{"compound": "Ca4SiTe2", "space_group": "I-42d", "system": "neutral tellurium vacancy, Te-rich limit", "method": "r2SCAN+rVV10", "formation energy E_f [eV]": 4.30}
{"compound": "Eu4Hf13N21", "space_group": "C2/m", "system": "neutral N vacancy, N-rich", "method": "r2SCAN", "formation energy E_f [eV]": 0.49}